Calculated properties

According to GGA-PBEsol, Co substituting for Ni in NiIrGe [P4/nmm] (25% Co) has a lattice constant a of 3.598 Å, a lattice constant c of 6.054 Å, a mean distance from the doped site to its 12 nearest neighbours of 2.555 Å and a change in volume per atom of 0.063 %.
According to DFT-LDA, a two-dimensional (2D) nanosheet of BiMnSbTe₄ [R3m] (2 layers) has a cleavage energy of 0.3 J/m².
At the rVV10 level, the (10-10) surface plane of Ir-Pd compound IrPd₃ [P-3m1] (4.7 Å film) shows a density of states within about 0.2 eV of the Fermi level of 1.385 states/eV per atom.
At the r2SCAN meta-GGA level, the (001) surface of C49 TiSi2 [Cmcm] (8.9 Å film) shows a density of states within about 0.2 eV of the Fermi level of 0.309 states/eV per atom.
According to GGA-PBEsol, a (010) film of TiGe2 (about 11 Å thick) has a lattice constant a of 5.002 Å, a lattice constant b of 8.727 Å, a mean distance to the nearest neighbour of 2.594 Å and a height between the outermost atoms of 9.723 Å.
At the HSE06 hybrid DFT level, In3Ga2P3As2 [Cm] shows a calculated widest gap near the Fermi level of 0.665 eV and a calculated gap between filled and empty levels of 0.665 eV.
According to GGA-PBEsol, the Ti-Ru-Ni-Al compound TiRuNiAl [P4mm] has an elastic Debye temperature of 508.9 K.
According to GGA-PBE, the (010) surface plane of Ti-Al compound TiAl₂ [Cmmm] (12.2 Å film) has a mean distance to the nearest neighbour of 2.729 Å, a distance between the film's outermost nuclei of 10.33 Å and a shortest distance between two atoms of 2.683 Å.
According to MS2, V6Bi3Sb [R3m] (remark: doubtful: it includes the strain energy of another functional's geometry) has an energy of mixing from V3Sb2 and V3Bi2 in the R-3m structure of 14.36 meV/atom.
According to GGA-PBEsol, neutral Al on the Hf site (next to 1 C and 1 N) in Al₂Hf₆CN [C2/m] (30-atom cell, from the pure elements) has a formation energy of 1.6 eV.
According to r2SCAN meta-GGA, Hf at the Ti position (next to 3 S and 3 Se) in Ti₃SeS₂ [Cm] (1 in 18) has a density of states within about 0.4 eV of the Fermi level of 0.254 states/eV per atom.
At the GGA-PBE level, the dhcp cobalt (0001) surface (9.9 Å film) shows a density of states within about 0.2 eV of the Fermi level of 0.926 states/eV per atom, a spin polarisation near the Fermi level of -65.91 % and a largest spin moment on one atom of 1.718 μB.
According to MACE-MPA-0 (machine-learned potential), PbSiGe2 [R3m] has a volume of 26 Å³ per atom.
At the CHGNet 0.3.0 (machine-learned potential) level, the (001) surface plane of Ni-Fe compound NiFe [Cccm] (3.7 Å film) shows a surface energy of 1.8 J/m².
At the SevenNet-0 (machine-learned potential) level, a neutral H interstitial in spinel CdIn2O4 [Fd-3m] (28-atom cell, from the pure elements) shows a formation energy of 0.2 eV.
At the GGA-PBEsol level, β-quartz silica shows a lattice constant a of 5.080 Å, a lattice constant c of 5.559 Å, a density of 2.409 g/cm³, a mean distance to the nearest neighbour of 1.615 Å and a mean distance from Si to its 4 nearest neighbours of 1.615 Å. Measurements on it find a = 5.01, c = 5.446 Å (β-quartz) and a density of 2533 kg/m³ (β-quartz, high-temperature phase).